Calculated properties

We ran mBJ on RbCs2OCl (P4/mbm) and found that its onset of strong absorption (10 per μm) is 5.107 eV, its reflectance at 589 nm is 5.599 %, its refractive index at 589 nm is 1.620, its extinction coefficient at 589 nm is 0.000, its refractive index at 193 nm is 1.799 and its extinction coefficient at 193 nm is 0.260. When PbBiO2I (I4mm) is calculated with r²SCAN, the onset of strong absorption (10 per μm) is 2.845 eV, the reflectance at 589 nm is 22.59 %, the refractive index at 589 nm is 2.812, the extinction coefficient at 589 nm is 0.000, the refractive index at 193 nm is 1.695 and the extinction coefficient at 193 nm is 1.927. When Cs2TiTeO6 (Fm-3m) is calculated with DD-r2SCANH, the onset of strong absorption (10 per μm) is 3.349 eV, the reflectance at 589 nm is 17.96 %, the refractive index at 589 nm is 2.471, the extinction coefficient at 589 nm is 0.000, the refractive index at 193 nm is 1.543 and the extinction coefficient at 193 nm is 0.415. We ran TASK on Mg5CdO6 (P-6m2) and found that its onset of strong absorption (10 per μm) is 6.490 eV, its reflectance at 589 nm is 5.670 %, its refractive index at 589 nm is 1.625, its extinction coefficient at 589 nm is 0.000, its refractive index at 193 nm is 1.740 and its extinction coefficient at 193 nm is 0.146. We ran HSE06 on Be2TeO (Cmmm) and found that its onset of strong absorption (10 per μm) is 4.041 eV, its reflectance at 589 nm is 18.54 %, its refractive index at 589 nm is 2.496, its extinction coefficient at 589 nm is 0.183, its refractive index at 193 nm is 2.731 and its extinction coefficient at 193 nm is 1.788. We ran r2SCANh on NaAuF2 (P63/mmc) and found that its onset of strong absorption (10 per μm) is 3.170 eV, its reflectance at 589 nm is 13.07 %, its refractive index at 589 nm is 2.131, its extinction coefficient at 589 nm is 0.051, its refractive index at 193 nm is 1.458 and its extinction coefficient at 193 nm is 0.699. We ran TASK on LuAgF4 (P4/mmm) and found that its onset of strong absorption (10 per μm) is 8.011 eV, its reflectance at 589 nm is 3.879 %, its refractive index at 589 nm is 1.490, its extinction coefficient at 589 nm is 0.000, its refractive index at 193 nm is 1.621 and its extinction coefficient at 193 nm is 0.026. We ran B3LYP on TlRbHgTe (F-43m) and found that its onset of strong absorption (10 per μm) is 2.244 eV, its reflectance at 589 nm is 35.47 %, its refractive index at 589 nm is 3.939, its extinction coefficient at 589 nm is 0.150, its refractive index at 193 nm is 1.125 and its extinction coefficient at 193 nm is 1.886. When KCaSb (P4/nmm) is calculated with mBJ, the onset of strong absorption (10 per μm) is 2.680 eV, the reflectance at 589 nm is 22.09 %, the refractive index at 589 nm is 2.774, the extinction coefficient at 589 nm is 0.001, the refractive index at 193 nm is 1.059 and the extinction coefficient at 193 nm is 1.285. When LuSeCl (F-43m) is calculated with TASK, the onset of strong absorption (10 per μm) is 4.680 eV, the reflectance at 589 nm is 14.19 %, the refractive index at 589 nm is 2.208, the extinction coefficient at 589 nm is 0.000, the refractive index at 193 nm is 2.653 and the extinction coefficient at 193 nm is 1.760. We ran r²SCAN on SrMg2Bi2 (I4/mmm) and found that its onset of strong absorption (10 per μm) is 1.765 eV, its reflectance at 589 nm is 46.12 %, its refractive index at 589 nm is 4.705, its extinction coefficient at 589 nm is 1.544, its refractive index at 193 nm is 0.745 and its extinction coefficient at 193 nm is 2.035. When Ba2MgSe3 (Immm) is calculated with TASK, the onset of strong absorption (10 per μm) is 4.199 eV, the reflectance at 589 nm is 13.28 %, the refractive index at 589 nm is 2.147, the extinction coefficient at 589 nm is 0.000, the refractive index at 193 nm is 2.595 and the extinction coefficient at 193 nm is 0.955. We ran r²SCAN on Sr2MgSe3 (Immm) (at the lattice parameters of Ca2MgSe3) and found that its onset of strong absorption (10 per μm) is 3.449 eV, its reflectance at 589 nm is 18.56 %, its refractive index at 589 nm is 2.514, its extinction coefficient at 589 nm is 0.000, its refractive index at 193 nm is 2.714 and its extinction coefficient at 193 nm is 1.419. We ran r2SCAN+D3(BJ) on Li2SrPbBi2 (P-3m1) and found that its onset of strong absorption (10 per μm) is 0.907 eV, its reflectance at 589 nm is 59.88 %, its refractive index at 589 nm is 4.271, its extinction coefficient at 589 nm is 3.846, its refractive index at 193 nm is 0.987 and its extinction coefficient at 193 nm is 1.877. When NaIO3 (sodium iodate) (Pmn2_1) is calculated with GW (G0W0 from r2SCAN) (remark: doubtful: the step to a band edge, which was taken from another method's bands, may not hold here), the onset of strong absorption (10 per μm) is 4.306 eV, the reflectance at 589 nm is 10.37 %, the refractive index at 589 nm is 1.950, the refractive index at 193 nm is 1.989 and the extinction coefficient at 193 nm is 0.935. When NaIO3 (orthorhombic, Pnma) is measured, the refractive index is 1.58 (at 589 nm, least principal value). We ran DD-PBE0 on RbKO (F-43m) and found that its onset of strong absorption (10 per μm) is 4.756 eV, its reflectance at 589 nm is 6.808 %, its refractive index at 589 nm is 1.706, its extinction coefficient at 589 nm is 0.000, its refractive index at 193 nm is 0.890 and its extinction coefficient at 193 nm is 0.039.